Ba₃Mg₄Zn₄ (No. 121), neutral Mg_Zn, relative to the pure elements, supercell of 33 atoms
functional: rev-vdW-DF2
remark: doubtful: it includes the strain energy of another functional's geometry
formation energy: 0.36 eV

In₄Ga₂PAs₅ (No. 5), neutral P_In (next to 3 As and 1 P), relative to the pure elements, supercell of 36 atoms
functional: PET-OMAD-S (machine-learned potential)
formation energy: 1.74 eV

Mn2Au3 (Fmmm), neutral Au vacancy (10-fold site), 30-atom cell, Mn-rich
functional: r2SCAN
remark: doubtful: it includes the strain energy of another functional's geometry
formation energy: 0.78 eV

In2AlPSb2 (P3m1), neutral In vacancy (site 2 of 4), 48-atom cell, from the pure elements
functional: PET-OMat-S (machine-learned potential)
formation energy: 2.03 eV

Ba₂AuSi (No. 160), neutral V_Au, relative to the pure elements, supercell of 28 atoms
functional: PET-MAD-S 1.6 (machine-learned potential)
formation energy: 1.85 eV

RhPt₂Zn₄ (No. 139), neutral Rh_Zn, relative to the pure elements, supercell of 28 atoms
functional: r2SCAN
formation energy: 1.64 eV

K₄Ta₃NbO₁₂ (No. 229), neutral Nb_Ta, relative to the pure elements, supercell of 40 atoms
functional: HSE06
remark: doubtful: it includes the strain energy of another functional's geometry
formation energy: 0.64 eV

SrTa3O6 (R3m), neutral Ta vacancy, 50-atom cell, from the pure elements
functional: BLYP
remark: doubtful: it includes the strain energy of another functional's geometry
formation energy: -0.60 eV

LaAu₄ZnAl₂ (No. 166), neutral V_Al, relative to the pure elements, supercell of 32 atoms
functional: r2SCAN
remark: doubtful
formation energy: 1.12 eV

Sb2SeTe2 (P-1), neutral Sb vacancy (next to 1 Se and 5 Te), 30-atom cell, from the pure elements
functional: r²SCAN+D3(BJ)
formation energy: 1.55 eV

TiV₂MoN₄ (No. 156), neutral Ti_V (site 2 of 2), relative to the pure elements, supercell of 32 atoms
functional: PET-MAD-S 1.6 (machine-learned potential)
formation energy: -1.09 eV

RhAg₇ (No. 225), neutral V_Ag (next to 12 Ag), 32-atom supercell, Ag-rich conditions
functional: optB88-vdW
remark: doubtful: it includes the strain energy of another functional's geometry
formation energy: 0.69 eV

Sr₅Cu₃ (No. 69), neutral V_Cu (8-fold site), 32-atom supercell, Cu-rich conditions
functional: HSE06
remark: doubtful: it includes the strain energy of another functional's geometry
formation energy: 0.41 eV

Sc₆WSb₂ (No. 157), neutral V_Sb, relative to the pure elements, supercell of 27 atoms
functional: r2SCAN
formation energy: 4.04 eV

Sc7In (Fm-3m), neutral Sc vacancy (next to 12 Sc), 32-atom cell, Sc-rich
functional: PBEsol
formation energy: 2.28 eV

WRuCo2 (P4/mmm), neutral W-on-Ru antisite, 32-atom cell, from the pure elements
functional: WC
remark: doubtful: it includes the strain energy of another functional's geometry
formation energy: 0.58 eV

In₆AlP₇ (No. 8), neutral V_P (site 4 of 4), relative to the pure elements, supercell of 28 atoms
functional: PBEsol
formation energy: 3.05 eV

Cs₂AuCdO (No. 2), neutral V_Cd, relative to the pure elements, supercell of 30 atoms
functional: PBEsol
formation energy: 1.39 eV

Pd₅SnSe₂, neutral Se_Sn in a sheet, relative to the pure elements, supercell of 32 atoms
functional: PET-MAD-S 1.6 (machine-learned potential)
formation energy: 1.79 eV

La₂Ag₄ZnGa₃ (No. 115), neutral V_La, relative to the pure elements, supercell of 30 atoms
functional: r²SCAN+SOC
remark: doubtful: it includes the strain energy of another functional's geometry
formation energy: 3.92 eV

Pd₆AgSb (No. 123), neutral Oᵢ, relative to the pure elements, supercell of 32 atoms
functional: r²SCAN+rVV10
remark: doubtful: it includes the strain energy of another functional's geometry
formation energy: 0.34 eV

Sc₂Pt₃CuSi₄ (No. 115), neutral Siᵢ, relative to the pure elements, supercell of 40 atoms
functional: OFR2
remark: doubtful: it includes the strain energy of another functional's geometry
formation energy: 2.23 eV

Sc₃Ni₂In₄ (No. 174), neutral V_Ni (9-fold site), relative to the pure elements, supercell of 27 atoms
functional: PBEsol
formation energy: 1.65 eV

FrHClBr (No. 6), neutral V_Fr, relative to the pure elements, supercell of 32 atoms
functional: PBEsol
formation energy: 4.88 eV

Al₆P₄AsSb (No. 6), neutral Asᵢ, relative to the pure elements, supercell of 48 atoms
functional: MACE-MPA-0 (machine-learned potential)
formation energy: 2.79 eV

Ag5Al (P4/mmm), neutral Ag-on-Al antisite, 24-atom cell, Ag-rich
functional: r2SCAN
formation energy: 0.04 eV

Ti₂TaMo₂ (No. 166), neutral Mo_Ta, relative to the pure elements, supercell of 35 atoms
functional: r²SCAN+rVV10
formation energy: 0.21 eV

TiAg₃Zn₁₂ (No. 123), neutral V_Zn (site 1 of 5), relative to the pure elements, supercell of 32 atoms
functional: r2SCAN
formation energy: 1.59 eV

In₄Al₃As₆Sb (No. 8), neutral V_In (site 1 of 4), relative to the pure elements, supercell of 42 atoms
functional: HSE06
remark: doubtful: it includes the strain energy of another functional's geometry
formation energy: 4.23 eV

LaHf₂Pd₉ (No. 123), neutral La_Pd (site 3 of 4), relative to the pure elements, supercell of 24 atoms
functional: HSE06
remark: doubtful: it includes the strain energy of another functional's geometry
formation energy: 5.10 eV

BaHfAs₂ (No. 194), neutral V_Hf, relative to the pure elements, supercell of 32 atoms
functional: BEEF-vdW
remark: doubtful: it includes the strain energy of another functional's geometry
formation energy: 4.95 eV

In₂Ga₂S₃Se (No. 160), neutral V_Se, relative to the pure elements, supercell of 32 atoms
functional: LDA
remark: doubtful: it includes the strain energy of another functional's geometry
formation energy: 3.08 eV